First-principles data

## AgNCO [R3m], on the lattice of NaNCO
GLLB-SC results
hole mass (harmonic mean over directions): 1.147 m_e